1. NaAs [P4/mmm]: PBE volumetric mass density 3.952 g/cm³, average nearest-neighbour interatomic distance 3.005 Å, a 3.005 Å, unit cell dimension c 4.555 Å, average As-site bond length (12 nearest neighbors) 3.078 Å
2. Cd3Zn3C2Se2 [Cmm2]: PBE volumetric mass density 6.226 g/cm³, average nearest-neighbour interatomic distance 2.284 Å, a 7.416 Å, lattice constant b 8.228 Å, unit cell dimension c 6.253 Å, average Se-site bond length (4 nearest neighbors) 2.697 Å
3. YbYH$_{2}$O$_{4}$ [Pm, monoclinic]: PBEsol volumetric mass density 6.527 g/cm³, average nearest-neighbour interatomic distance 1.599 Å, a 4.242 Å, lattice constant b 3.557 Å, unit cell dimension c 5.852 Å, ∠(a, c) of the conventional cell 109.1 degrees
4. CoPt$_{2}$Si$_{6}$ [P-3m1, trigonal]: PBEsol volumetric mass density 7.746 g/cm³, average nearest-neighbour interatomic distance 2.361 Å, a 3.924 Å, unit cell dimension c 9.927 Å, average Pt-site bond length (8 nearest neighbors) 2.478 Å